Formula  Symmetry  Method  K0 [GPa]
Bi1 Mg1 Ni2 O6  R3  r2SCAN+U  162